r2SCAN+U predicts that FePdTeO6 [C2] has a magnitude of the spin contribution to the iron magnetic moment in the presence of SOC of 3.55 Bohr magnetons.
r²SCAN gives CuSb2S4 [Fd-3m] an intensity reflection coefficient at 450 nm of 47 %, an intensity reflection coefficient at 550 nm of 42 %, an intensity reflection coefficient at 633 nm of 37 % and an intensity reflection coefficient at 650 nm of 36 %.